Simulation summary

With r2SCAN+U and HSE06, we obtain for TmCrO₄ (I4₁22) an ε(0) of 14.2.